crystal & system & theory & remark & result \\
\hline
perovskite SrTiO3 with 1 Hf for Ti in 4 formula units & (001) film at -3% biaxial strain, space group P4, pseudocubic axes a ≤ b & r²SCAN+rVV10 & not checked against measurements; for one orientation of the dopants; omits the quantum motion that keeps real SrTiO3 non-polar; includes local shifts around the defects & mean polar off-centring of titanium along the a axis 0.000 Å; mean Ti polar displacement along the b axis 0.000 Å; c component of the average Ti polar displacement 0.115 Å \\
Al-doped rutile TiO$_{2}$ with 2 Al replacing Ti and 1 O vacancy per 8 formula units & most stable candidate in the search, +1% biaxially strained (101) layer with P1 symmetry, rutile prototype axes & DFT (LDA) & not checked against measurements; undoped rutile TiO2 comes out much too soft; includes local shifts around the defects & mean polar off-centring of titanium along the a axis 0.039 Å; mean Ti polar displacement along the b axis 0.039 Å; c component of the average Ti polar displacement 0.041 Å; P$_{ionic}$ from formal oxidation states 12.7 μC/cm² \\
rutile-phase TiO$_{2}$ with 4 substitutional Ce on the Ti sublattice per 8-formula-unit supercell & stress-free P1 structure, single quasirandom configuration, undistorted rutile axes chosen so that a ≤ b & DFT (LDA) & not checked against measurements; the rutile cell is partly reconstructed; undoped rutile TiO2 comes out much too soft; includes local shifts around the defects & mean polar off-centring of titanium along the a axis 0.096 Å; mean Ti polar displacement along the b axis 0.107 Å; c component of the average Ti polar displacement 0.175 Å \\
rutile-phase TiO$_{2}$ with 6 substitutional Hf on the Ti sublattice per 8-formula-unit supercell & Cm (No. 8), one SQS, σ$_{ij}$ = 0, ideal rutile frame with a ≤ b & DFT (LDA) & not checked against measurements; undoped rutile TiO2 comes out much too soft; includes local shifts around the defects & mean polar off-centring of titanium along the a axis 0.078 Å; mean Ti polar displacement along the b axis 0.078 Å; c component of the average Ti polar displacement 0.004 Å \\
perovskite SrTiO3 with 1 Zr for Ti in 4 formula units & (110) film at -2% biaxial strain, space group P1, pseudocubic axes a ≤ b & DFT (LDA) & not checked against measurements; for one orientation of the dopants; omits the quantum motion that keeps real SrTiO3 non-polar; includes local shifts around the defects & mean polar off-centring of titanium along the a axis 0.048 Å; mean Ti polar displacement along the b axis 0.040 Å; c component of the average Ti polar displacement 0.003 Å \\
rutile-type TiO$_{2}$ with 1 In and 1 P substituted on the Ti sublattice per 8-formula-unit cell & energetically most favorable arrangement found, stress-free monoclinic cell (Cm), referred to ideal rutile axes with a ≤ b & r²SCAN+rVV10 & not checked against measurements; undoped rutile TiO2 comes out much too soft; includes local shifts around the defects & mean polar off-centring of titanium along the a axis 0.042 Å; mean Ti polar displacement along the b axis 0.042 Å; c component of the average Ti polar displacement 0.032 Å \\
perovskite (SrTiO$_{3}$)_4 containing 3 substitutional Ba at Sr positions & lowest arrangement found, (001) film at -2% biaxial strain, space group P4mm, pseudocubic axes a ≤ b & r²SCAN+rVV10 & not checked against measurements; for one orientation of the dopants; omits the quantum motion that keeps real SrTiO3 non-polar; includes local shifts around the defects & mean polar off-centring of titanium along the a axis 0.000 Å; mean Ti polar displacement along the b axis 0.000 Å; c component of the average Ti polar displacement 0.183 Å \\
perovskite (SrTiO$_{3}$)_8 containing 4 substitutional Ca at Sr positions & (001)-oriented film, +2% biaxial epitaxial strain, one SQS supercell, Pm symmetry, a$_{pc}$ ≤ b$_{pc}$ & DFT (PBEsol) & not checked against measurements; the perovskite cell's tilts and polarity may come from its cation order; for one orientation of the dopants; omits the quantum motion that keeps real SrTiO3 non-polar; includes local shifts around the defects & mean polar off-centring of titanium along the a axis 0.179 Å; mean Ti polar displacement along the b axis 0.113 Å; c component of the average Ti polar displacement 0.000 Å \\
24-formula-unit anatase TiO$_{2}$ cell containing 2 La_Ti and 1 oxygen vacancy (V_O) & lowest-energy configuration found, zero stress, space group Pmm2, ideal anatase axes a ≤ b & DFT (PBEsol) & not checked against measurements; the anatase cell is partly reconstructed; an anion lies between two sites, so this means little; includes local shifts around the defects & mean polar off-centring of titanium along the a axis 0.000 Å; mean Ti polar displacement along the b axis 0.000 Å; c component of the average Ti polar displacement 0.023 Å \\
perovskite modification of BaTiO$_{3}$ & (001)-oriented film under +1% biaxial strain, Amm2 phase, pseudocubic axes with a ≤ b & r²SCAN+rVV10 & not checked against measurements & mean polar off-centring of titanium along the a axis 0.138 Å; mean Ti polar displacement along the b axis 0.138 Å; c component of the average Ti polar displacement 0.000 Å \\
perovskite SrTiO3 with 2 Ta for Ti and 1 Sr vacancy in 8 formula units & lowest arrangement found, stress-free, space group P2, pseudocubic axes a ≤ b ≤ c & r²SCAN+rVV10 & not checked against measurements; omits the quantum motion that keeps real SrTiO3 non-polar; includes local shifts around the defects & mean polar off-centring of titanium along the a axis 0.000 Å; mean Ti polar displacement along the b axis 0.000 Å; c component of the average Ti polar displacement 0.100 Å \\
anatase TiO$_{2}$:Sc,F (1 Sc replacing Ti, 1 F replacing O, 16-formula-unit cell) & lowest-energy configuration found, zero stress, space group Pmm2, ideal anatase axes a ≤ b & DFT (PBEsol) & not checked against measurements; includes local shifts around the defects & mean polar off-centring of titanium along the a axis 0.000 Å; mean Ti polar displacement along the b axis 0.000 Å; c component of the average Ti polar displacement 0.013 Å; P$_{ionic}$ from formal oxidation states 1.7 μC/cm² \\
Mg-doped rutile TiO$_{2}$ with 1 Mg replacing Ti and 1 O vacancy per 8 formula units & most energetically favorable configuration examined, (110) film with -2% biaxial misfit strain, symmetry Cm, ideal rutile parent-cell axes a ≤ b & DFT (LDA) & not checked against measurements; for one orientation of the dopants; undoped rutile TiO2 comes out much too soft; includes local shifts around the defects & mean polar off-centring of titanium along the a axis 0.007 Å; mean Ti polar displacement along the b axis 0.007 Å; c component of the average Ti polar displacement 0.090 Å \\
anatase TiO$_{2}$:In,Cl (1 In replacing Ti, 1 Cl replacing O, 8-formula-unit cell) & energetically preferred among sampled configurations, mechanically free, P1 structure, axes a ≤ b of the anatase parent cell & r²SCAN+rVV10 & not checked against measurements; functionals give different forms of the anatase cell; functionals disagree on how polar it is; includes local shifts around the defects & mean polar off-centring of titanium along the a axis 0.013 Å; mean Ti polar displacement along the b axis 0.170 Å; c component of the average Ti polar displacement 0.035 Å; P$_{ionic}$ from formal oxidation states 16.6 μC/cm² \\
Ruddlesden-Popper Sr3Ti2O7 with 1 Ca for Sr in 2 formula units & stress-free, space group P1, the ideal Ruddlesden-Popper cell's axes a ≤ b & r²SCAN+rVV10 & not checked against measurements; includes local shifts around the defects & mean polar off-centring of titanium along the a axis 0.001 Å; mean Ti polar displacement along the b axis 0.027 Å; c component of the average Ti polar displacement 0.004 Å \\
rutile TiO2 with 2 Ga for Ti and 1 O vacancy in 8 formula units & lowest arrangement found, (110) film clamped to the lattice of SnO2, space group P1, the ideal rutile cell's axes a ≤ b & DFT (LDA) & not checked against measurements; for one orientation of the dopants; undoped rutile TiO2 comes out much too soft; includes local shifts around the defects & mean polar off-centring of titanium along the a axis 0.132 Å; mean Ti polar displacement along the b axis 0.028 Å; c component of the average Ti polar displacement 0.057 Å \\
rutile TiO2 with 2 Ga for Ti and 2 interstitial Li in 8 formula units & lowest arrangement found, stress-free, space group C2, the ideal rutile cell's axes a ≤ b & DFT (LDA) & not checked against measurements; functionals give different forms of the rutile cell; undoped rutile TiO2 comes out much too soft; includes local shifts around the defects & mean polar off-centring of titanium along the a axis 0.000 Å; mean Ti polar displacement along the b axis 0.000 Å; c component of the average Ti polar displacement 0.038 Å; P$_{ionic}$ from formal oxidation states 4.5 μC/cm² \\
Al-doped rutile TiO$_{2}$ with 2 Al replacing Ti and 1 O vacancy per 16 formula units & lowest arrangement found, (110) film at 0% biaxial strain, space group Fmm2, the ideal rutile cell's axes a ≤ b & r²SCAN+rVV10 & not checked against measurements; functionals disagree on whether it's polar; for one orientation of the dopants; undoped rutile TiO2 comes out much too soft; includes local shifts around the defects & mean polar off-centring of titanium along the a axis 0.033 Å; mean Ti polar displacement along the b axis 0.033 Å; c component of the average Ti polar displacement 0.000 Å \\
a (001) superlattice of perovskite SrTiO3 and LaAlO3 & 2 and 2 cation planes in turn, stress-free, space group P4bm, pseudocubic axes a ≤ b & r²SCAN+rVV10 & not checked against measurements; omits the quantum motion that keeps real SrTiO3 non-polar & mean polar off-centring of titanium along the a axis 0.000 Å; mean Ti polar displacement along the b axis 0.000 Å; c component of the average Ti polar displacement 0.089 Å; P$_{ionic}$ from formal oxidation states 4.4 μC/cm² \\
anatase TiO$_{2}$:Al,Cl (1 Al replacing Ti, 1 Cl replacing O, 16-formula-unit cell) & energetically preferred among sampled configurations, mechanically free, P1 structure, axes a ≤ b of the anatase parent cell & DFT (PBEsol) & not checked against measurements; includes local shifts around the defects & mean polar off-centring of titanium along the a axis 0.028 Å; mean Ti polar displacement along the b axis 0.007 Å; c component of the average Ti polar displacement 0.023 Å \\
perovskite (BaTiO$_{3}$)_8 containing 5 substitutional Zr at Ti positions & one quasi-random cell, stress-free, space group Amm2, pseudocubic axes a ≤ b ≤ c & r²SCAN+rVV10 & not checked against measurements; functionals give different space groups; includes local shifts around the defects & mean polar off-centring of titanium along the a axis 0.000 Å; mean Ti polar displacement along the b axis 0.118 Å; c component of the average Ti polar displacement 0.118 Å \\
rutile-phase TiO$_{2}$ with 2 substitutional Hf on the Ti sublattice per 8-formula-unit supercell & stress-free P1 structure, single quasirandom configuration, undistorted rutile axes chosen so that a ≤ b & DFT (LDA) & not checked against measurements; undoped rutile TiO2 comes out much too soft; includes local shifts around the defects & mean polar off-centring of titanium along the a axis 0.019 Å; mean Ti polar displacement along the b axis 0.044 Å; c component of the average Ti polar displacement 0.005 Å \\
anatase TiO$_{2}$ co-doped with 1 Sc substituting for Ti and 1 interstitial H per 8 formula units & most stable configuration found, fully relaxed cell, Cm symmetry, parent anatase axes a ≤ b & DFT (LDA) & not checked against measurements; includes local shifts around the defects & mean polar off-centring of titanium along the a axis 0.022 Å; mean Ti polar displacement along the b axis 0.000 Å; c component of the average Ti polar displacement 0.008 Å; P$_{ionic}$ from formal oxidation states 1.3 μC/cm² \\
perovskite SrTiO3 with 1 Zn for Ti and 1 O vacancy in 8 formula units & lowest arrangement found, stress-free, space group Pm, pseudocubic axes a ≤ b ≤ c & DFT (LDA) & not checked against measurements; omits the quantum motion that keeps real SrTiO3 non-polar; includes local shifts around the defects & mean polar off-centring of titanium along the a axis 0.025 Å; mean Ti polar displacement along the b axis 0.019 Å; c component of the average Ti polar displacement 0.000 Å \\